DFT results

Task: estimate the PBEsol result for AlCoCu (space group P3m1).
Answer: average DOS within approximately ±0.2 eV of the Fermi level 0.682 states/eV per atom, electron spin polarization in an energy window around EF -39.92 %, Hill shear modulus 63.63 GPa, aggregate Young's modulus Y (VRH) 166.4 GPa, C11 229.8 GPa and C12 114.4 GPa

Q: What does r2SCAN give for RuB (space group P-6m2) (at 6 GPa)?
A: The average DOS within approximately ±0.2 eV of the Fermi level is 0.253 states/eV per atom and the average electron speed at the Fermi level is 7.171 10⁵ m/s.

Task: estimate the PBEsol result for Hf2Nb5 (space group I4/mmm).
Answer: average DOS within approximately ±0.2 eV of the Fermi level 1.477 states/eV per atom

Q: What does LAK give for Cu3SbSn2 (space group P4/mmm) (remark: doubtful)?
A: The average DOS within approximately ±0.2 eV of the Fermi level is 0.389 states/eV per atom.

Q: What does LDA give for Mo2S2Se4Ta (space group P3m1)?
A: The average DOS within approximately ±0.2 eV of the Fermi level is 0.305 states/eV per atom.

Q: What does TM give for ordered SrSn0.75Si0.25 (space group Pmm2) (+3% uniaxial strain along [001])?
A: The average DOS within approximately ±0.2 eV of the Fermi level is 0.476 states/eV per atom.

Q: What does LDA give for Pd8Mn (space group I4/mmm)?
A: The average DOS within approximately ±0.2 eV of the Fermi level is 1.532 states/eV per atom, the electron spin polarization in an energy window around EF is 18.46 % and the maximum spin magnetic moment on a single atom is 3.745 Bohr magnetons.

Q: What does LDA give for Au4InSb3 (space group Cmmm) (-0.75% biaxial strain in the (010) plane)?
A: The average DOS within approximately ±0.2 eV of the Fermi level is 0.463 states/eV per atom.